Calculated properties

Q: What does r²SCAN give for SnSi2 (#10)?
A: The volume is 24.6 Å³ per atom.